DFT results

Ga2NP (space group R3m), (11-20) surface, 7.0 Å film | optB88-vdW | E_vac − E_CBM: 4.5 eV